Calculated properties

Calculations on a neutral Mo-on-Nb antisite in Nb3Mo5 (Im-3m) (32-atom cell) with hybrid DFT (HSE06) yield a density of states within about 0.4 eV of the Fermi level of 0.478 states/eV per atom.